Simulation summary

PBE0-D3(BJ) predicts that the gas-phase reaction Sr(NEt2)2 → Sr(NEt2) + NEt2 has a d(Sr-N) to the leaving ligand in the reactant of 2.316 Å, a total bond order to the leaving ligand (Wiberg-Mayer analysis) of 0.35, a relaxed force constant of the cleaved bond, before cleavage of 143 N/m, a sum of Bader atomic charges over the leaving ligand in the reactant of -0.78 e and a non-ZPE-corrected dissociation energy to fragments in their unrelaxed geometries of 259 kJ/mol.